Benchmark for Ho2S3 (P21/m)

### Density
| source | value | notes |
|---|---|---|
| r2SCAN | 6.05 g/cm³ | calculated |
| measured | 5.92 g/cm³ | monoclinic |